Computed values

Pt(CH3)2···PH3 precursor complex on the gas-phase oxidative-addition pathway to PtH(CH3)2(PH2), singlet | ωB97X-D3(BJ) | scissile P–H bond distance 1.41 Å | MBO(P–H) for the bond broken during the reaction 0.95 | distance between the Pt and P atoms that become bonded in the reaction 2.28 Å | Pt–P Mayer BO (bond made in the reaction) 0.86 | distance between the Pt and H atoms that become bonded in the reaction 3.18 Å | Pt–H Mayer BO (bond made in the reaction) 0.00